FeCo2Ni2 in P-4m2 by r²SCAN -> largest atomic moment 3.12 μB, magnetisation 1.72 T, size of the spin polarisation at Fermi level 49 %, lead of parallel spins over the best other order 25 meV per magnetic atom
zinc carbodiimide (ZnCN2) in I-42d, Cl_i center by r²SCAN, against HSE06's band edges -> defect's donor level, below the conduction-band bottom 1.67 eV, defect's acceptor level, above the valence-band top 2.67 eV, defect's deepest level, from the nearer band edge 1.67 eV
LiGeNbO5 in Pnma by r²SCAN -> shear modulus 51 GPa, Young's modulus 131 GPa
KSCN in Pbcm by r²SCAN -> formation energy -0.53 eV/atom [lab value: formation enthalpy = -203.4 kJ/mol (298 K)]
GdIn23As8Se24 in Cm by r²SCAN+rVV10 (remark: the magnetic order is undecided) -> magnetic moment 0.12 μB/atom
Sc4Ti15WN20 in P4/m by r²SCAN -> formation energy -1.88 eV/atom
(H3O)UO2(HSeO3)(SeO4) in P2_1/c by r²SCAN+D4 -> volume 12.7 Å³/atom
VSb2 in I4/mcm, no spin by r²SCAN -> formation energy -0.06 eV/atom
NiTi13Ge2O32 in Immm by r²SCAN+U -> magnetic moment 0.00 μB/atom
Sr5CuIr4O18 in P1 by r²SCAN -> magnetic moment 0.00 μB/atom
vanadium(IV) telluride (VTe2) in P-3m1 by r²SCAN+rVV10 -> formation energy -0.44 eV/atom
Bi2CdS4 in Fd-3m by r²SCAN+rVV10 -> shear modulus 16 GPa, Young's modulus 46 GPa
Be2Si2SbAs3 in C2 by r²SCAN -> computed least direct gap 1.08 eV
Pr3NiTe in P2_1/m by r²SCAN+rVV10 -> density 6.97 g/cm³, energy above competing phases 19 meV/atom, states at Fermi level 0.90 per eV per atom
caesium tungstate (Cs2WO4) in C2 by r²SCAN+rVV10 -> density 5.32 g/cm³, cohesive energy 5.42 eV/atom
Ga7Te10 in R32 by r²SCAN+rVV10 -> elongation of the equilibrium shape 1.78, flatness of the equilibrium shape 1, share of the equilibrium shape on its main form of face 70 %, mean surface energy of the equilibrium shape 0.38 J/m², formation energy of a 5 nm particle -0.287 eV per atom, sphericity of the equilibrium shape 0.88
Ni2BeSi in P2_1, H_i center by r²SCAN -> binding energy of one added H atom -0.41 eV, volume that one added H atom takes up 2.7 Å³, change of the cell's net moment with one H atom added 0.00 μB
CdZnTe2(110) surface in I-42d by r²SCAN+rVV10 -> surface energy 0.40 J/m2
MgRhAl in Imm2 by GGA-PBEsol -> volume 15.4 Å³/atom
Ca2Hf3ZrC4O2(001) surface in Pmma, slab: large by r²SCAN -> adsorption energy of CO by r2SCAN -0.28 eV
β-molybdenum digermanide by r²SCAN -> density 8.87 g/cm³, energy above competing phases 47 meV/atom, cohesive energy 4.55 eV/atom, states at Fermi level 0.12 per eV per atom [lab value: density = 8.91 g/cm³ (β, MoSi2 type, calculated from X-ray cell)]
Ca5MgWO6F6 in P1 by r²SCAN -> formation energy -3.52 eV/atom
NbMo2O8(001) surface in Cm, slab: large by RPBE (remark: relaxed again to a c axis 10% longer than its try's) -> adsorption energy of H by RPBE -0.29 eV
Ca12Be17O29 in F-43m by r²SCAN -> formation energy -3.06 eV/atom
W2AlSi3 in P4mm by r²SCAN -> density 9.59 g/cm³, energy above competing phases 11 meV/atom, cohesive energy 5.86 eV/atom, states at Fermi level 0.32 per eV per atom
Sc5ZrN4 in P-3m1 by r²SCAN+rVV10 -> computed band gap 0.00 eV
ErPt2Al3(0001) surface in P6/mmm by r²SCAN -> surface energy 1.80 J/m2
MnAl2Ge in Cmcm by r²SCAN -> energy of the cheapest swap of two unlike atoms 0.44 eV
CdAl4O7 in C2/c by HSE06 -> computed band gap 4.92 eV
Sr29Ac2O32(001) surface in C2/m by r²SCAN -> surface energy 0.59 J/m2
GaS in P-3c1 by HSE06 -> computed least direct gap 2.56 eV [lab value: GaS (phase not stated): smallest direct gap = 3.05 eV (single crystal, 77 K)]
BC9N2 in Cm by r²SCAN+rVV10 -> magnetic moment 0.00 μB/atom